Computed values

* dimerized Si(100)-(2×1) surface saturated with one H atom per dimer atom, reaction Si-H* + MoO2(acac)2 → Si-MoO2(acac)* + Hacac (MoO2(acac)2 = bis(acetylacetonato)dioxomolybdenum), surface cell area 2.36 nm²: ωB97M-V//r2SCAN+rVV10 (remark: r2SCAN+rVV10 missed its lab check on barriers) E_TS − E_IS, with the adsorbed state as initial state (IS) 2.40 eV, saddle-point energy relative to the isolated reactants 1.46 eV
* a-HfO2 with 6.7 OH groups per nm² after chemisorption of Ru(PhEt)(Et-chd) at a surface O-H site to form O-Ru(PhEt)(Et-chd·H)*, reaction Ru(PhEt)(Et-chd·H)* + H2 → RuH(PhEt)(Et-chd·H)* + H* (with that H on an atom that held the fragment), surface cell area 1.19 nm²: optB88-vdW//r2SCAN+rVV10 (remark: not checked against measurements; a lower path may exist; one patch of a glass that a learned potential made; the precursor's own reaction is doubtful) E_TS − E_IS, with the adsorbed state as initial state (IS) 1.34 eV, saddle-point energy relative to the isolated reactants 1.15 eV
* hydroxylated monoclinic ZrO2 (-111) surface with a bridging OH density of 4.5 nm⁻², reaction O-H* + Ru(acac)3 → O-Ru(acac)2* + Hacac (Ru(acac)3 = tris(acetylacetonato)ruthenium), surface cell area 1.33 nm²: optB88-vdW//r2SCAN+rVV10 (remark: r2SCAN+rVV10 missed its lab check on barriers; a lower, reacted state exists; crowded by its periodic images) E_TS − E_IS, with the adsorbed state as initial state (IS) 0.86 eV
* clean TiN(100), reaction [C3H7O]* + MoCl5 → Cl* + [C3H7O]MoCl4 at a full inhibitor layer of isopropanol (bound by iPrOH → C3H7O* + ½ H2; 5.0 per nm²), surface cell area 1.78 nm²: r2SCAN+rVV10 (remark: not checked against measurements; from a constrained structure, not a true saddle; the adsorbed precursor is ionized, so this holds only at about one per cell) E_TS − E_IS, with the adsorbed state as initial state (IS) 2.61 eV
* W(110) (clean surface), reaction C9H13O3Si* + H2 → SiPh(OMe)3 + H* at a full inhibitor layer of trimethoxy(phenyl)silane (bound by SiPh(OMe)3 → SiC9H13O3* + ½ H2; 1.3 per nm²), surface cell area 1.48 nm²: r2SCAN+rVV10 (remark: this method missed its lab check on layers' densities and losses; some of the layer's molecules broke further as it was packed) E_TS − E_IS, with the adsorbed state as initial state (IS) 0.48 eV, saddle-point energy relative to the isolated reactants 0.38 eV, ΔE, separated reactants → adsorbed products -1.48 eV, reaction energy including product desorption, relative to the separated reactants 2.61 eV, byproduct desorption energy, E_des 4.09 eV
* dimerized Ge(100)-(2×1) surface saturated with one H atom per dimer atom, reaction Ge-H* + MoF6 → Ge-F* + MoHF5, surface cell area 1.28 nm²: HSE06-D3(BJ)//r2SCAN+rVV10 (remark: r2SCAN+rVV10 missed its lab check on barriers; a higher saddle may lie on the way; an electron probably moves on adsorption; its electronic state is in doubt; the path was followed in a higher electronic state) E_TS − E_IS, with the adsorbed state as initial state (IS) 0.99 eV
* a-Si3N4 with an areal density of 4.3 per nm² for NH2 and 4.3 per nm² for NH, reaction C2H2N3* + H2O → triazole + OH* at a full inhibitor layer of 1,2,4-triazole (bound by triazole + NH2* → C2H2N3* + NH3; 3.4 per nm²), surface cell area 1.16 nm²: r2SCAN+rVV10 (remark: this method missed its lab check on layers' densities and losses; a higher saddle may lie on the way; a lower path may exist; its edge-sharing tetrahedra may be unusually reactive; one patch of a glass that a learned potential made; the slab has a lower form) E_TS − E_IS, with the adsorbed state as initial state (IS) 2.32 eV, saddle-point energy relative to the isolated reactants 1.52 eV
* w-CoO(0001) with a bridging OH density of 5.7 × 10¹⁴ cm⁻² (Co native oxide model), reaction Mo(PhEt)2 → Mo(PhEt)* + PhEt (Mo(PhEt)2 = bis(ethylbenzene)molybdenum), surface cell area 1.40 nm²: HSE06-D3(BJ)//r2SCAN+rVV10 (remark: r2SCAN+rVV10 missed its lab check on barriers; a lower path may exist) E_TS − E_IS, with the adsorbed state as initial state (IS) 1.21 eV, saddle-point energy relative to the isolated reactants 0.12 eV
* Ru(0001) (clean surface), reaction Ni(dmap)2 → C10H23N2NiO2* + H* (by C-H scission; Ni(dmap)2 = bis(1-dimethylamino-2-propoxo)nickel), surface cell area 1.57 nm²: rev-vdW-DF2//r2SCAN+rVV10 (remark: r2SCAN+rVV10 missed its lab check on barriers; its electronic state is in doubt; the adsorbed molecule has a nearly broken bond) E_TS − E_IS, with the adsorbed state as initial state (IS) 0.46 eV
* amorphous MoO3 with 4.1 OH per nm² (a model of molybdenum's native oxide), carrying the product of O-H* + Mo(NtBu)2(NMe2)2 → O-Mo(NtBu)2(NMe2)* + HNMe2, reaction Mo(NtBu)2(NMe2)* + H2 → MoH(NtBu)(NHtBu)(NMe2)*, surface cell area 1.46 nm²: r2SCAN+rVV10 (remark: not checked against measurements; from a constrained structure, not a true saddle; one patch of a glass that a learned potential made) E_TS − E_IS, with the adsorbed state as initial state (IS) 1.22 eV, saddle-point energy relative to the isolated reactants 1.12 eV
* methylated a-SiO2 slab modeling SiOCH, bearing 2.8 Si-CH3 groups and 1.4 OH groups per nm², reaction O-H* + Cu(dmap)2 → O-Cu(dmap)* + Hdmap (Cu(dmap)2 = bis(1-dimethylamino-2-propoxo)copper), surface cell area 1.45 nm²: ωB97M-V//r2SCAN+rVV10 (remark: r2SCAN+rVV10 missed its lab check on barriers; one patch of a glass that a learned potential made; the slab may have a lower form) E_TS − E_IS, with the adsorbed state as initial state (IS) 0.29 eV, saddle-point energy relative to the isolated reactants -1.14 eV
* θ-TaN(0001), with a full layer of NH in the places of the next N, reaction N-H* + MoO2Cl2 → N-MoO2Cl* + HCl, 0.89 nm² cell: r2SCAN+rVV10 (remark: this method missed its lab check on barriers; crowded by its periodic images; its electronic state is in doubt; the adsorbed molecule is an ion) E_TS − E_IS, with the adsorbed state as initial state (IS) 1.07 eV